First-principles data

[HSE06] alpha-magnesium sesquicarbide: computed minimum direct band gap = 3.51 eV
[HSE06] Cu2HgGeSeS3 (No. 8): computed minimum direct band gap = 0.97 eV
[HSE06] CaZnO2 (No. 166): computed minimum direct band gap = 4.75 eV
[r2SCANh] Cu2MnF6 (No. 12): computed minimum direct band gap = 1.53 eV, D_calc = 4.34 g/cc, energy above the convex hull of competing phases = 68 meV per atom
[HSE06] KNaLiP7 (No. 61): computed minimum direct band gap = 3.09 eV
[HSE06] La2ScAlO6 (P21/c): computed minimum direct band gap = 5.93 eV, computed E_g (with SOC) = 5.91 eV
[HSE06] LiScSn3O8 (P63mc): computed minimum direct band gap = 4.47 eV, D_calc = 5.56 g/cc, energy above the convex hull of competing phases = 42 meV per atom
[HSE06] CeBiNSe2 (No. 129): computed minimum direct band gap = 1.05 eV